DFT results

PBEsol+DMFT predicts that ScRuNiZn (space group Pmmm) has a largest local d moment surviving at long times in the paramagnet of 0.113 Bohr magnetons, an instantaneous d-shell moment (maximum over sites) of 1.392 Bohr magnetons and a quasiparticle mass enhancement 1/Z of 1.190.
PBEsol+DMFT gives WIrTiAl (space group F-43m) a largest local d moment surviving at long times in the paramagnet of 0.526 Bohr magnetons, an instantaneous d-shell moment (maximum over sites) of 1.709 Bohr magnetons and a quasiparticle mass enhancement 1/Z of 1.289.
PBEsol+DMFT gives Au3Pd2 (space group Immm) a largest local d moment surviving at long times in the paramagnet of 0.018 Bohr magnetons, an instantaneous d-shell moment (maximum over sites) of 0.630 Bohr magnetons and a quasiparticle mass enhancement 1/Z of 1.031.
PBEsol+DMFT gives L10 FePt (space group P4/mmm) a largest local d moment surviving at long times in the paramagnet of 2.548 Bohr magnetons and an instantaneous d-shell moment (maximum over sites) of 2.792 Bohr magnetons.